Crystal, Symmetry, Case, Theory, Remark, EA [eV]
orthorhombic Ca2PtO4(100) surface, No. 55, 8.6 Å film, r²SCAN+rVV10, -, 3.85
In3GaSe3S, -, sheet, r²SCAN+rVV10, doubtful, 4.24